[r²SCAN+rVV10] HCl-covered Ge(111):H (one H atop each top-layer Ge atom, 1.6 adsorbed HCl per nm²), removal of one surface atom as GeCl2(g), surface unit cell of 1.25 nm² (remark: not checked against measurements; a rebuilt layer, which a real surface needn't reach; an upper bound): removal energy (at the easiest site found, with any ligands taken from the surface) = 2.75 eV
[rev-vdW-DF2//r²SCAN+rVV10] rearranged form of bare C54-TiSi2(001), after adsorbing 5.1 S per nm², removal of one surface atom as Ti(g), 1.57 nm² cell (remark: not checked against measurements; a rebuilt layer, which a real surface needn't reach; an upper bound): removal energy (at the easiest site found, with any ligands taken from the surface) = 6.90 eV
[HSE06//r²SCAN+rVV10] InP(110) slab, initially bare, with Cl surface coverage of 10.9 atoms per square nanometre, removal of one surface atom as InCl3(g), surface unit cell of 1.47 nm² (remark: not checked against measurements; a rebuilt layer, which a real surface needn't reach; an upper bound): removal energy (at the easiest site found, with any ligands taken from the surface) = 1.13 eV
[r²SCAN+rVV10] GaAs(110) slab, initially bare, with H surface coverage of 3.0 atoms per square nanometre, removal of one surface atom as AsH3(g), surface unit cell of 1.35 nm² (remark: not checked against measurements; an upper bound): removal energy (at the easiest site found, with any ligands taken from the surface) = 2.78 eV
[HSE06//r²SCAN+rVV10] AlN(0001) with 75% of the surface Al atoms terminated by OH and 25% by H2O, after adsorption of 8.0 HCl/nm², removal of one surface atom as AlCl3(g), surface unit cell of 1.00 nm² (remark: not checked against measurements; a rebuilt layer, which a real surface needn't reach; an upper bound; the polar slab has an unscreened field; the starting surface has a lower form): removal energy (at the easiest site found, with any ligands taken from the surface) = 2.10 eV
[r²SCAN+rVV10] bare Nb(110) following fluorine adsorption, 3.3 × 10¹⁴ cm⁻² F added, removal of one surface atom as NbF3(g), surface unit cell of 0.92 nm² (remark: not checked against measurements; an upper bound): removal energy (at the easiest site found, with any ligands taken from the surface) = 7.64 eV
[RPBE//r²SCAN+rVV10] bare SrO-terminated tetragonal SrTiO3(001) after adsorption of 5.0 HF per nm², removal of one surface atom as H2O(g), surface unit cell of 1.21 nm² (remark: not checked against measurements; a rebuilt layer, which a real surface needn't reach; an upper bound): removal energy (at the easiest site found, with any ligands taken from the surface) = 0.92 eV
[rev-vdW-DF2//r²SCAN+rVV10] bare Ta(110) following chlorine adsorption, 6.5 × 10¹⁴ cm⁻² Cl added, removal of one surface atom as TaCl3(g), surface unit cell of 0.92 nm² (remark: not checked against measurements; an upper bound): removal energy (at the easiest site found, with any ligands taken from the surface) = 8.55 eV
[r²SCAN+rVV10] β-Si3N4(0001) surface bearing 6.0 OH and 6.0 NH per nm², with 1.3 HCl per nm² adsorbed, removal of one surface atom as NH3(g), surface unit cell of 1.50 nm² (remark: not checked against measurements; a rebuilt layer, which a real surface needn't reach; an upper bound; the starting surface has a lower form): removal energy (at the easiest site found, with any ligands taken from the surface) = 3.75 eV
[rev-vdW-DF2//r²SCAN+rVV10] bare Ag(111) following hydrogen adsorption, 4.6 × 10¹⁴ cm⁻² H added, removal of one surface atom as AgH(g), surface unit cell of 0.86 nm² (remark: not checked against measurements; an upper bound): removal energy (at the easiest site found, with any ligands taken from the surface) = 2.93 eV
[rev-vdW-DF2//r²SCAN+rVV10] diamond(111), with one H on each top C atom, after adsorbing 9.1 O per nm², removal of one surface atom as CO(g), surface unit cell of 0.88 nm² (remark: not checked against measurements; an upper bound): removal energy (at the easiest site found, with any ligands taken from the surface) = 5.28 eV
[r²SCAN+rVV10] ZrN(100) slab, initially bare, with H surface coverage of 7.2 atoms per square nanometre, removal of one surface atom as NH3(g), surface unit cell of 0.84 nm² (remark: not checked against measurements; a rebuilt layer, which a real surface needn't reach; an upper bound): removal energy (at the easiest site found, with any ligands taken from the surface) = 3.26 eV
[rev-vdW-DF2//r²SCAN+rVV10] bare W(110) following nitrogen adsorption, 7.1 × 10¹⁴ cm⁻² N added, removal of one surface atom as W(g), surface unit cell of 0.85 nm² (remark: not checked against measurements; an upper bound): removal energy (at the easiest site found, with any ligands taken from the surface) = 8.63 eV
[r²SCAN+rVV10] surface obtained by adsorbing 3.1 HF per nm² on the bare (001) face of anatase TiO2, removal of one surface atom as H2O(g), surface unit cell of 1.28 nm² (remark: not checked against measurements; a rebuilt layer, which a real surface needn't reach; an upper bound; the starting surface has a lower form): removal energy (at the easiest site found, with any ligands taken from the surface) = 1.07 eV